First-principles data

L12-ordered PtFe3, tungsten-for-platinum substitution, 1 of 8 replaced / DFT (LDA) / electronic DOS in a window of about ±0.4 eV centered on the Fermi energy 1.583 states/eV per atom / spin polarization P close to the Fermi level 6.55 % / total spin moment per cell 48.32 μB / highest spin magnetic moment among all atomic sites 2.075 μB
AlFe5Mn2 (space group I4/mmm), (100) surface, slab thickness = 9.7 Å / MACE-MPA-0 (machine-learned potential) / surface energy γ 2.4 J/m^2
CrTiC (space group R3m), neutral chromium vacancy, periodic cell with 36 atoms / BLYP / electronic DOS in a window of about ±0.4 eV centered on the Fermi energy 0.816 states/eV per atom
WNbSi2C4 (space group P3m1), (11-20) surface, slab thickness = 4.7 Å / HISS / calculated VBM–CBM gap 0.0 eV
AgPt5Ca6 (space group Cmmm), (010) surface, slab thickness = 22.0 Å / DFT-r2SCAN / WF 2.9 eV
MgK2H3F (space group Immm), (001) surface, slab thickness = 13.3 Å / DFT-PBEsol / surface energy γ 0.1 J/m^2
ZnBaCl4 (space group Pbcn), neutral barium vacancy, periodic cell with 24 atoms / r2SCAN+D4 / total spin moment per cell 2 μB / highest spin magnetic moment among all atomic sites 0.243 μB
Ag2In2SSe3 (space group C2), O substituting for S, 1 in 4 / DFT (LDA) (remark: doubtful: it includes the strain energy of another functional's geometry) / substitutional energy -0.6 eV
In6Ga6PN9As2 (space group Pm), close pair / DFT-HSE06 (remark: doubtful: it includes the strain energy of another functional's geometry) / energy of the pair relative to the two isolated defects -0.150 eV
In3Pt2 (space group P-3m1), (10-10) surface, slab thickness = 3.9 Å / DFT (LDA) / electronic DOS in a window of about ±0.2 eV centered on the Fermi energy 0.693 states/eV per atom
HgMgS2 (space group Pna2_1), (010) surface, slab thickness = 8.1 Å / DFT-HSE06 / electron affinity 3.9 eV
Au2Sn3 (space group P63/mmc), (0001) surface, 13.1 Å film / rev-vdW-DF2 (remark: doubtful: it includes the strain energy of another functional's geometry) / surface energy γ 0.6 J/m^2
GaNi2Mg (space group P4/mmm), (110) surface, slab thickness = 8.3 Å / DFT (LDA) (remark: doubtful: it includes the strain energy of another functional's geometry) / surface energy γ 1.4 J/m^2
Hf3S2SeTe3 (space group P31m), two-dimensional structure, 3L / optB88-vdW (remark: doubtful) / electron affinity 4.8 eV
IrNdP (space group I4_1md) / N12 / calculated VBM–CBM gap 0.0 eV
AuHf4S8 (space group F-43m) / DFT-PBEsol (remark: without LO-TO splitting) / highest Γ-point phonon frequency 398 1/cm